{"formula": "cubic InNSn₃", "sg": "Pm3̄m", "xc": "DFT (r2SCAN)", "reflectance R at λ = 589 nm [%]": 77.22, "index of refraction at 589 nm": 2.552, "k (589 nm)": 5.675, "index of refraction at 193 nm": 0.567, "k (193 nm)": 2.031}